aqueous [Cr(C3H4N2)2(H2O)4]³⁺ ion, octahedral, quartet, ligand bound by 2 ring N, protonated at ring N ×2; ligand, in any protonation state: imidazole by ωB97M-V/SMD//B3LYP-D4 with 12 explicit outer waters → net intrinsic atomic orbital charge of the outer-sphere water molecules 0.77 e
La(C2HO4)(H2O)7²⁺ (aq), capped square antiprismatic, singlet, ligand bound by 2 carboxyl O, protonated at carboxyl O; ligand, in any protonation state: oxalate by ωB97M-V/SMD//B3LYP-D4 with 12 explicit outer waters → net intrinsic atomic orbital charge of the outer-sphere water molecules 0.43 e
aqueous [Cd(CH2N5)2(H2O)4], octahedral, singlet, ligand bound by 2 ring N; ligand, in any protonation state: 5-aminotetrazolate by ωB97M-V/SMD//B3LYP-D4 with 12 explicit outer waters → net intrinsic atomic orbital charge of the outer-sphere water molecules -0.15 e
SbF4(OH)²⁻ (aq), square pyramidal, singlet by ωB97M-V/SMD//B3LYP-D4 with 12 explicit outer waters → net intrinsic atomic orbital charge of the outer-sphere water molecules -0.51 e